Calculated properties

Q: What does r2SCAN+rVV10 give for a neutral S atom on Si's site in clean Si(001)-(2×1) modelled with a four-dimer supercell (1.18 nm² surface cell) (remark: this method missed its lab check)?
A: The segregation energy from the ninth atomic layer to the top atomic layer (negative if favourable) is -3.12 eV, the segregation energy from the ninth atomic layer to the second atomic layer (negative if favourable) is -1.23 eV, the segregation energy from the ninth atomic layer to the third atomic layer (between the dimer rows) (negative if favourable) is -0.20 eV and the segregation energy from the ninth atomic layer to the third atomic layer (under a dimer row) (negative if favourable) is -1.24 eV.

Task: estimate the r2SCAN+rVV10 result for a neutral N atom on Ge's site in unpassivated, adsorbate-free Ge(001) surface, 2×1 (1.28 nm² surface cell) (remark: this method missed its lab check).
Answer: segregation energy from the ninth atomic layer to the top atomic layer (negative if favourable) -1.87 eV, segregation energy from the ninth atomic layer to the second atomic layer (negative if favourable) -1.04 eV, segregation energy from the ninth atomic layer to the third atomic layer (under a dimer row) (negative if favourable) -1.35 eV, segregation energy from the ninth atomic layer to the fourth atomic layer (between the dimer rows) (negative if favourable) 0.10 eV, segregation energy from the ninth atomic layer to the fourth atomic layer (under a dimer row) (negative if favourable) -0.98 eV and segregation energy from the ninth atomic layer to the sixth atomic layer (negative if favourable) -0.14 eV